silver bismuth oxide Ag$_{2}$BiO$_{3}$ (space group Pnna, #52) by r²SCAN => solar-weighted absorptance of an optically thick sample 75 %, visible transmittance T$_{vis}$ at a film thickness of 10 nm 73 %, spectral width of the hyperbolic regime 0.00 eV, mean imaginary part of the interband dielectric function from 800 to 2500 nm 7.5